At the r²SCAN+U level, Sr2HfVO6 (No. 12) shows an elastic tensor component C11 of 344 GPa, an elastic tensor component C12 of 115 GPa, an elastic tensor component C13 of 79.8 GPa, an elastic tensor component C22 of 339 GPa, an elastic tensor component C23 of 99.2 GPa and an elastic tensor component C33 of 300 GPa.
At the r²SCAN+rVV10 level, Cs2ZnI4 (No. 62) shows an elastic tensor component C11 of 19.9 GPa, an elastic tensor component C12 of 8.5 GPa, an elastic tensor component C13 of 8.8 GPa, an elastic tensor component C22 of 23.4 GPa, an elastic tensor component C23 of 6.2 GPa and an elastic tensor component C33 of 18.7 GPa.